C10H10Cl2ZnN6O2 (space group #2) was studied in evGW@r2SCAN, where its computed energy gap equals 6.09 eV.

Fe2CoNi4 (space group Imm2) was studied in HSE06, where its computed energy gap equals 0.00 eV.

La4PdAg3 (space group Pmm2) (-1.5% biaxial strain in the (001) plane) was studied in r²SCAN, where its computed energy gap equals 0.00 eV.

Within PBEsol+DMFT, Co7Ag intermetallic (space group #187) (ε = +2.4% along [11-20], all other strain components zero) is found to have a computed energy gap of 0.00 eV.